Calculated properties

We ran r2SCAN+rVV10 shifted to the HSE06 gap on BaReCl6 [R-3, no. 148] and found that its optical absorption edge at 1 μm⁻¹ (direct transitions only) is 3.06 eV, its calculated absorption edge offset above E_g is 0.16 eV, its optical absorption edge at 10 μm⁻¹ (direct transitions only) is 3.25 eV, its α_dir(589 nm) is 0.00 per μm and its ideal PCE at 0.5 μm absorber thickness (direct transitions only) is 2.7 %.

We ran r2SCAN+rVV10 on Mg10AuBi4 [I4/m, no. 87] and found that its number of electrons in occupied 5d states per Au atom is 9.8, its Au 5d-band center vs. E_F (occupied states) is -6.02 eV, its number of electrons in occupied 6s states per Bi atom is 1.9, its Bi 6s-band center vs. E_F (occupied states) is -12.22 eV, its number of electrons in occupied 6p states per Bi atom is 4.9 and its Bi 6p-band center vs. E_F (occupied states) is -3.80 eV.

We ran r2SCAN meta-GGA on Mg3Au2Ga [P4/mmm, no. 123] and found that its imaginary dielectric function ε_2 (interband only) at 0.5 eV is 99, its imaginary dielectric function ε_2 (interband only) at 0.75 eV is 52, its imaginary dielectric function ε_2 (interband only) at 1 eV is 57, its imaginary dielectric function ε_2 (interband only) at 1.25 eV is 35, its imaginary dielectric function ε_2 (interband only) at 1.5 eV is 20 and its imaginary dielectric function ε_2 (interband only) at 2 eV is 7.6.

We ran HSE06 hybrid DFT on Cr3Sb(PO4)4 [Pm, no. 6] and found that its calculated direct gap E_g^dir is 2.66 eV and its bandgap calculated with spin–orbit coupling (SOC) is 2.58 eV.

When V4Mo2Ga3C3 [C2/c, no. 15] is calculated with r2SCAN meta-GGA, the mean Bader atomic volume of vanadium is 9.4 Å3, the mean Bader atomic volume of molybdenum is 13.9 Å3, the mean Bader atomic volume of gallium is 17.2 Å3 and the mean Bader atomic volume of carbon is 10.0 Å3.

We ran r2SCAN+U+rVV10 on SrCaCuO2Br2 [I4mm, no. 107] and found that its net magnetization is 0.00 μ_B/atom.

We ran r2SCAN meta-GGA on BaMn2Al9 [P6/mmm, no. 191] and found that its EFG V_zz (Ba) is -0.99 ×10²¹ V/m², its EFG asymmetry parameter η at the Ba site is 0.00, its magnitude of the Ba quadrupole coupling constant is 5.63 MHz, its max. NQR freq. (Ba) is 2.81 MHz, its EFG V_zz (Mn) is 3.05 ×10²¹ V/m² and its EFG asymmetry parameter η at the Mn site is 0.00.

When YVO3 [C2/c, no. 15] is calculated with r2SCAN+U shifted to the HSE06 gap, the optical absorption edge at 1 μm⁻¹ (direct transitions only) is 2.89 eV, the calculated absorption edge offset above E_g is 0.05 eV, the optical absorption edge at 10 μm⁻¹ (direct transitions only) is 3.18 eV, the α_dir(589 nm) is 0.00 per μm and the ideal PCE at 0.5 μm absorber thickness (direct transitions only) is 5.6 %.